Hf₃Cr₃As₂P (P6̄, no. 174) / GGA-PBEsol / V/N: 14.7 Å³/atom
Na₄InBr₅ (I4/m, no. 87), (1 0 0)-oriented surface, slab thickness = 14.4 Å / r2SCAN+D4 / E_vac − E_CBM: 1.82 eV
Ti₄Al₃ (Cmmm, no. 65), neutral vacancy on the Ti sublattice (15-fold site), Al-rich environment, 28 atoms per supercell / r²SCAN / formation energy: 3.06 eV
SnGeS2Se2 (P21/m), sheet, 4 layers / r²SCAN / E_vac − E_CBM: 5.44 eV
CmPd₃ (Pm3̄m, no. 221), (1 1 1)-oriented surface, slab thickness = 9.4 Å / HSE06 (remark: not the ground state; doubtful: it includes the strain energy of another functional's geometry) / γ_surf: 1.26 J/m²
WMoSTe₃ (P2₁/m, no. 11), two-dimensional (2D) nanosheet, 1L / rev-vdW-DF2 (remark: doubtful) / ionisation energy: 5.37 eV
tetragonal lead titanate, Pb-site Re, 1 of 8 replaced / SevenNet-0 (machine-learned potential) / substitution energy E_sub: 2.90 eV
Th₂Ge (I4/mcm, no. 140), (1 0 1)-oriented surface, slab thickness = 6.9 Å / HSE06 / work function: 2.93 eV
Mg₃Ag₂Al₇ (R3̄m, no. 166), Al-site Sn (7-fold site), 1 of 28 replaced / r²SCAN (remark: doubtful) / near-Fermi-level density of states (DOS, window half-width ≈ 0.4 eV): 0.313 states/eV per atom
chromium selenide bromide (P3m1, no. 156), two-dimensional (2D) nanosheet, 3 ML / LDA (remark: doubtful) / E_vac − E_CBM: 4.36 eV
TiV6Mo5, (010) film, about 13 Å thick ({110} on the underlying cubic axes), with Ta for the outermost V / HSE06 / work function: 4.97 eV
MgZnS2 (Pmc21) / r²SCAN / V/N: 21.1 Å³/atom
NiCu5 (Amm2), (010) surface, 7.5 Å film / HSE06 / calculated bandgap energy: 0.00 eV
KCd₂F₅ (Immm, no. 71), F-site O (3-fold site), 1 of 20 replaced / GGA-PBEsol / substitution energy E_sub: 3.80 eV
Mo₃SnS₄Se₄ (P3m1, no. 156) / LDA / near-Fermi-level density of states (DOS, window half-width ≈ 0.4 eV): 0.168 states/eV per atom
CsZn2BO3Cl2 (R32), F substituting for O, 1 in 12 / r2SCAN+D3(BJ) / substitution energy E_sub: 2.43 eV
SnGe₂N₄ (I4̄2d, no. 122), neutral antisite Sn on the Ge sublattice, 28 atoms per supercell, pure elements as reference / r2SCAN+rVV10 / formation energy: 0.91 eV
rock-salt TiN (Fm-3m), Cr substituting for Ti, 1 in 16 / PET-OMat-S (machine-learned potential) / substitution energy E_sub: 2.83 eV
Ta2Nb4As3P3 (C2), Sb substituting for P (next to 3 Nb and 3 Ta), 1 in 9 / r²SCAN / calculated energy gap between occupied and unoccupied states: 0.000 eV
B2 ScZn (Pm-3m), (110) surface, 14.0 Å film / LDA (remark: doubtful: it includes the strain energy of another functional's geometry) / γ_surf: 1.56 J/m²
Pd₂GeO₆, O-site As (next to 2 Ge and 1 Pd) in a sheet, 1 of 30 replaced / SCAN+rVV10 (remark: doubtful) / E_vac − E_CBM: 6.40 eV
TaNbW₂ (P4/mmm, no. 123) / vdW-DF3-opt1 (remark: doubtful: it includes the strain energy of another functional's geometry) / E_form: -0.08 eV atom⁻¹
Zr₅FePt₂ (Pbam, no. 55), (0 1 0)-oriented surface, slab thickness = 10.3 Å / r2SCAN+rVV10 / γ_surf: 1.97 J/m²
CsKCd2Sb2 (P-3m1), neutral Sb-on-Cd antisite, 24-atom cell / DD-r2SCANH (remark: doubtful) / total magnetization of the cell: 0.500 μ_B / largest local magnetic moment (spin contribution): 0.149 μ_B